{"formula": "CrVO4-type vanadium(III) phosphate", "sg": "Cmcm", "xc": "Meep, on r2SCAN+U with the gap of HSE06", "wire-grid extinction ratio (ER) at λ = 193 nm [dB]": 7.5, "optical transmission through the wire-grid polarizer (WGP) at 193 nm [%]": 62}